Calculated properties

[LDA] (1 1 0) cubic MgPdAuZn surface (F-43m, No. 216), slab thickness = 11.1 Å (remark: doubtful: it includes the strain energy of another functional's geometry): γ_surf = 1.24 J/m²
[SOGGA] Ba3Ti2PbO9 (P-3m1), F substituting for O (next to 2 Ti), 1 in 18 (remark: doubtful: it includes the strain energy of another functional's geometry): substitutional energy = -0.81 eV
[MS-B86bl] monoclinic GeBiTe3 (P21/m, No. 11), sheet, 1 monolayer (remark: doubtful): density of states within about 0.2 eV of the Fermi energy = 0.481 states/eV per atom
[PBEsol] (1 0 0) tetragonal HfMn4As2 surface (P42/mnm, No. 136), slab thickness = 10.4 Å (remark: doubtful): work function = 4.33 eV
[mBEEF] alpha-plumbic oxide, point defect Zn_Pb, 1 out of 8: M_tot per cell = 2.031 Bohr magnetons, maximum atom-resolved spin moment = 0.503 Bohr magnetons
[r2SCAN] (11-20) rhombohedral Ta2AlC surface (R3m, No. 160), slab thickness = 7.7 Å: density of states within about 0.2 eV of the Fermi energy = 0.512 states/eV per atom
[optB88-vdW] rhombohedral PtTe (R-3m, No. 166), point defect Ru_Pt, 1 out of 14 (remark: doubtful: it includes the strain energy of another functional's geometry): substitutional energy = 1.24 eV
[LDA] KCNS (Pbcm), (010) surface, 9.9 Å film (remark: doubtful: it includes the strain energy of another functional's geometry): γ_surf = 0.26 J/m²